DFT results

Task: estimate the DD-PBE0 on HSE06 geometries result for the N_O defect in cubic yttrium(III) oxide (Ia-3) (charge 0, spin 1/2, about C1 symmetry, nucleus: Y with 5 O at 2.24 to 2.35 Å and 1 N at 2.32 Å, 2.32 Å from the atom with the most spin) (remark: the isotropic part lacks core polarization).
Answer: A_iso(⁸⁹Y) 6.64 MHz and anisotropic ⁸⁹Y hyperfine parameter b (A∥ = a + 2b) -0.41 MHz